Calculated properties

Li2TaNbO6 (Imm2) by PBEsol -> hole effective mass mh* harmonically averaged over directions 1.652 m_0
Sr2CuO2Cl (R-3m) by r²SCAN+rVV10 (remark: doubtful) -> hole effective mass mh* harmonically averaged over directions 8.821 m_0